{"compound": "RbAuC2", "space_group": "P42/mmc", "method": "DFT (r2SCAN)", "mass per unit volume [g/cc]": 4.761, "mean NN distance [angstrom]": 1.942, "cell parameter a [angstrom]": 5.165, "c-axis length [angstrom]": 8.013, "mean Rb–neighbor distance (8 nearest neighbors) [angstrom]": 3.327}